According to HSE06, N_i in indium phosphide (InP) has a minimum N–P interatomic distance in charge state +2 of 1.63 Å.